ordered Ta0.5Nb0.5B2 (P6/mmm, No. 191), 2/2 superlattice by HSE06 hybrid DFT → computed electronic band gap 0.00 eV
BaCaPt4Bi2Sb2 (P21/m), 2 + 2 superlattice by r2SCAN meta-GGA → formation enthalpy -0.75 eV atom⁻¹
Li4AgAuSb2 (P-4m2), 2 + 2 superlattice by DFT (PBEsol) → formation enthalpy -0.51 eV atom⁻¹
Ti4ZnGaN2 (P-6m2, No. 187), 1/1 superlattice by DFT (PBEsol) → electronic density of states near the Fermi level (within about 0.4 eV) 0.453 states/eV per atom
TaTe2 (P-6m2) by r²SCAN+D3(BJ) → theoretical density 8.952 g/cm^3, average nearest-neighbor distance ⟨dNN⟩ 2.790 Å, lattice parameter along the a axis 3.686 Å, c-axis length 27.50 Å, mean Ta–neighbor distance (6 nearest neighbors) 2.791 Å [experiment: TaTe2 (monoclinic, C2/m): density 9.16 g/cm³]
ScCoC2 (Amm2, No. 38) by DFT (PBEsol) → lattice parameter along the a axis 3.204 Å, unit-cell edge length b 4.424 Å, c-axis length 5.759 Å, theoretical density 5.205 g/cm^3, average nearest-neighbor distance ⟨dNN⟩ 1.769 Å, average C nearest-neighbor distance 1.372 Å
Sn4S5Se2Te (P3m1) by HSE06+D3(BJ) → computed electronic band gap 0.00 eV
KInO2 (P6_3/mmc, No. 194) by SevenNet-0 (machine-learned potential) → formation enthalpy -1.61 eV atom⁻¹
TaTi (P-3m1, No. 164), 4/4 superlattice by r2SCAN meta-GGA → computed electronic band gap 0.00 eV
Y4Ru2Zn2BC (P4/mmm, No. 123), 1/1 superlattice by r²SCAN+SOC → electronic density of states near the Fermi level (within about 0.4 eV) 0.445 states/eV per atom
L12 Ni3Mn (Pm-3m) by DFT (PBEsol) → electronic density of states near the Fermi level (within about 0.4 eV) 1.131 states/eV per atom, spin polarization near EF 19.00 %, largest local magnetic moment (spin contribution) 3.050 μ_B [experiment: ordered moment 3.18 μB (powder, for Mn, ordered, W = 0.905, neutron diffraction)]
Co2Al2Ge (P-3m1, No. 164) by SevenNet-l3i5 (machine-learned potential) → shear modulus (VRH average) 64.78 GPa, E_VRH 169.8 GPa, stiffness matrix element C11 232.2 GPa, stiffness matrix element C12 120.3 GPa, stiffness matrix element C13 95.83 GPa, stiffness matrix element C33 256.5 GPa